Task: estimate the hybrid DFT (HSE06) result for ThPtRa$_{2}$O$_{6}$ (#225).
Answer: calculated E$_{g}$^dir 3.95 eV, calculated energy gap including spin-orbit interaction 3.80 eV and calculated min. direct gap (incl. SOC) 3.83 eV

Task: estimate the DFT (r2SCAN) result for CaPd9Bi2 (P4/mmm) (remark: metallic, and in good metals electrons carry most of the heat).
Answer: bulk modulus divided by modulus of rigidity 2.87, longitudinal sound velocity 4.10 km/s, shear sound velocity 2.00 km/s, Debye velocity 2.25 km/s, θ$_{D}$ 259 K and theoretical minimum κ$_{L}$ 0.68 W/(m K)

Q: What does r²SCAN+rVV10 shifted to the HSE06 gap give for C$_{12}$H$_{14}$Cl$_{2}$ (#14)?
A: The direct absorption edge (α = 1 μm⁻¹) is 3.06 eV, the calculated absorption onset energy minus bandgap is 0.14 eV, the direct absorption edge (α = 10 μm⁻¹) is 3.14 eV, the absorption coefficient at 589 nm from direct transitions is 0.00 per μm and the ideal solar cell efficiency η (thickness L = 0.5 μm, direct absorption) is 3.7 %.

Task: estimate the hybrid DFT (HSE06) result for CaZn(CO3)2 (R-3).
Answer: calculated electronic band gap 6.18 eV

Q: What does r²SCAN+rVV10 give for NaTl2InCl6 (I4/m)?
A: The mean Bader basin volume V$_{Bader}$ of Na is 8.5 Å3, the mean Bader basin volume V$_{Bader}$ of Tl is 32.1 Å3, the mean Bader basin volume V$_{Bader}$ of In is 13.2 Å3 and the mean Bader basin volume V$_{Bader}$ of Cl is 30.2 Å3.

Task: estimate the DFT (r2SCAN) result for Y$_{6}$Ca$_{2}$BaO$_{12}$ (#174).
Answer: mean Bader basin volume V$_{Bader}$ of Ba 23.0 Å3, mean Bader basin volume V$_{Bader}$ of Ca 12.3 Å3, mean Bader basin volume V$_{Bader}$ of Y 12.4 Å3 and mean Bader basin volume V$_{Bader}$ of O 15.3 Å3

Task: estimate the r²SCAN+U result for LiCr2AsO6 (R3).
Answer: EFG tensor eigenvalue V$_{zz}$ for Li 0.103 ×10²¹ V/m², EFG asymmetry (Li) 0.00, unsigned quadrupole coupling constant (QCC) of Li 0.099 MHz, frequency of the uppermost Li NQR line 0.050 MHz, EFG tensor eigenvalue V$_{zz}$ for As 1.16 ×10²¹ V/m² and EFG asymmetry (As) 0.00

Task: estimate the r²SCAN shifted to the HSE06 gap result for Ca$_{10}$As$_{6}$O$_{24}$S (#147).
Answer: refractive index at 589 nm (E ⊥ c) 1.81 and refractive index at 589 nm for light polarized along c 1.80

Task: estimate the DFT (r2SCAN) result for monoclinic ZnK2CsF6 (P21/c, monoclinic).
Answer: spontaneous magnetization 0.064 T and spin polarization at the Fermi level -100 %

Q: What does hybrid DFT (HSE06) give for ReSm$_{2}$O$_{5}$ (#85) (remark: 4f levels left out)?
A: The calculated E$_{g}$^dir is 2.02 eV, the calculated energy gap including spin-orbit interaction is 1.88 eV and the calculated min. direct gap (incl. SOC) is 1.88 eV.

Q: What does r²SCAN+rVV10 shifted to the HSE06 gap give for monoclinic InMnLaS3 (P21/m, monoclinic)?
A: The refractive index n at 11° from [100] (λ = 589 nm) is 2.91, the b-axis refractive index at 589 nm is 2.92 and the refractive index (589 nm, 21° from c) is 3.03.

Q: What does DFT (r2SCAN) give for LaPt3Cu2 (P6/mmm)?
A: The EFG tensor eigenvalue V$_{zz}$ for La is 6.74 ×10²¹ V/m², the EFG asymmetry (La) is 0.00, the unsigned quadrupole coupling constant (QCC) of La is 33.6 MHz, the frequency of the uppermost La NQR line is 7.19 MHz, the EFG tensor eigenvalue V$_{zz}$ for Cu is -5.87 ×10²¹ V/m² and the EFG asymmetry (Cu) is 0.00.